Simulation summary

When dissolved V in TaSi2 [P6222] (rich limits set by the pure elements or spontaneous vacancies, ignoring other compounds) is calculated with RPBE on r2SCAN geometries (remark: the same calculation in r2SCAN missed its lab check; this route is in doubt), the Ta-rich equilibrium activation enthalpy of diffusion via V_Ta, with its most stable site as the zero of energy is 8.24 eV and the Si-rich equilibrium activation enthalpy of diffusion via V_Ta, with its most stable site as the zero of energy is 6.91 eV.